DFT results

Task: estimate the r2SCAN+rVV10+SOC result for Ni3Ga (I4/mmm) (-0.75% uniaxial strain along [110]) (remark: doubtful: the average over energy may be far from the value at the Fermi level itself, and can even change the other way).
Answer: D(E) averaged from about 0.2 eV below to about 0.2 eV above EF 1.314 states/eV per atom

Task: estimate the LDA result for Al₄CuNi₂Pt (P4mm).
Answer: D(E) averaged from about 0.2 eV below to about 0.2 eV above EF 0.322 states/eV per atom

Q: What does LDA give for Y₄AsC₂Se (P2/m)?
A: The D(E) averaged from about 0.2 eV below to about 0.2 eV above EF is 0.417 states/eV per atom.

Task: estimate the LDA result for 1T-platinum diselenide.
Answer: D(E) averaged from about 0.2 eV below to about 0.2 eV above EF 0.281 states/eV per atom and avg. Fermi velocity vF 4.506 10⁵ m/s

Task: estimate the r²SCAN result for trimanganese silicide (Fm3̄m) (+1% biaxial strain in the (001) plane).
Answer: D(E) averaged from about 0.2 eV below to about 0.2 eV above EF 0.576 states/eV per atom, avg. Fermi velocity vF 2.606 10⁵ m/s, spin polarisation near the Fermi level 58.71 % and maximum local spin moment 2.886 Bohr magnetons
As measured, unstrained Mn3Si (DO3, Fm-3m) has an ordered moment of 0.19 μB (for Mn, A,C site).

Q: What does GGA-PBEsol give for CrNb₇ (I4/mmm)?
A: The D(E) averaged from about 0.2 eV below to about 0.2 eV above EF is 1.303 states/eV per atom, the isotropic shear modulus μ (Hill approximation) is 26.01 GPa, the E_Hill is 74.58 GPa, the C11 is 221.5 GPa, the C12 is 199.7 GPa and the C13 is 143.7 GPa.

Task: estimate the MS2 result for Al₄Pt₂W₂Nb (C222) (at 2 GPa) (remark: doubtful: the average over energy may be far from the value at the Fermi level itself, and can even change the other way).
Answer: D(E) averaged from about 0.2 eV below to about 0.2 eV above EF 0.680 states/eV per atom

Task: estimate the r²SCAN result for SnCd₃Ag₂ (C2/m) (on the lattice of Ag2In3Sn).
Answer: D(E) averaged from about 0.2 eV below to about 0.2 eV above EF 0.322 states/eV per atom

Q: What does rev-vdW-DF2 give for Nb5Te2 (I4/mmm)?
A: The D(E) averaged from about 0.2 eV below to about 0.2 eV above EF is 0.875 states/eV per atom.

Task: estimate the LAK result for CuAg₈ (P3̄m1).
Answer: D(E) averaged from about 0.2 eV below to about 0.2 eV above EF 0.257 states/eV per atom

Task: estimate the GGA-PBEsol result for SrCd5Bi4 (P-3m1) (-0.5% uniaxial strain along [11-20]).
Answer: D(E) averaged from about 0.2 eV below to about 0.2 eV above EF 0.271 states/eV per atom, elastic strain energy 0.066 meV atom⁻¹ and longitudinal stress in uniaxial tension (+) or compression (−) -0.109 GPa

Q: What does rSCAN give for rock-salt indium monotelluride?
A: The D(E) averaged from about 0.2 eV below to about 0.2 eV above EF is 0.478 states/eV per atom and the avg. Fermi velocity vF is 9.539 10⁵ m/s.